{"formula": "LaB6 (lanthanum hexaboride)", "sg": "Pm-3m", "xc": "DFT (PBE)", "Poisson's ratio (Hill average)": 0.198, "longitudinal speed of sound in a polycrystal [km/s]": 8.617, "transverse speed of sound in a polycrystal [km/s]": 5.287, "elastic Debye temperature [K]": 800.0, "experiment": "Poisson's ratio 0.2, Debye temperature 404 K (298 K, from elastic constants, derived from measured elastic constants)"}
{"formula": "L21 NbRu2Al", "xc": "DFT (PBE)", "Poisson's ratio (Hill average)": 0.281, "longitudinal speed of sound in a polycrystal [km/s]": 6.552, "transverse speed of sound in a polycrystal [km/s]": 3.617, "elastic Debye temperature [K]": 489.0}
{"formula": "K8SeS3", "sg": "Pm-3m", "xc": "DFT (PBE)", "Poisson's ratio (Hill average)": 0.276, "longitudinal speed of sound in a polycrystal [km/s]": 3.990, "transverse speed of sound in a polycrystal [km/s]": 2.219, "elastic Debye temperature [K]": 223.5}
{"formula": "AlP (aluminum monophosphide)", "sg": "F-43m", "case": "at the lattice parameters of AlAs", "xc": "optB86b-vdW", "Poisson's ratio (Hill average)": 0.160, "longitudinal speed of sound in a polycrystal [km/s]": 7.210, "transverse speed of sound in a polycrystal [km/s]": 4.587, "elastic Debye temperature [K]": 526.0, "experiment": "unstrained AlP (F-43m): Debye temperature 687 K (300 K)"}